Calculated properties

1. Co at the Σ9 (114)[1-10] symmetric tilt grain boundary in bcc W, substituting for W 1.4 Å from the boundary plane, one solute atom per 0.85 nm²: DFT-r2SCAN (remark: this method missed its lab check) dopant or impurity segregation energy, bulk W substitutional site as zero (negative if trapped) -0.69 eV